DFT results

formula & symmetry & method & remark & heat of formation [eV/atom] & lab value \\
\hline
tetragonal In2Cu4TiZr & P4/mmm, no. 123 & PET-OMat-S (machine-learned potential) & - & -0.17 & - \\
orthorhombic LiRb5O6 & Imm2, no. 44 & vdW-DF2 & - & -1.36 & - \\
hexagonal Zn3Au & P63/mmc, no. 194 & DFT (PBEsol) & - & -0.17 & Zn3Au (Pm-3n): formation enthalpy = -0.243 eV/atom (298 K) \\
monoclinic B2Si3GeP2 & C2, no. 5 & HSE06 hybrid DFT & - & -0.15 & - \\
Y2Co2SiGe & Imma & DFT-LDA & doubtful: it includes the strain energy of another functional's geometry & -0.79 & - \\
tetragonal PtCaBN & P4/nmm, no. 129 & DFT-LDA & - & -1.15 & - \\
rhombohedral AlTlPAs & R3m, no. 160 & AM05 & doubtful: it includes the strain energy of another functional's geometry & -0.10 & - \\
monoclinic Pb5Si3 & Cm, no. 8 & DFT (PBEsol) & - & 0.44 & - \\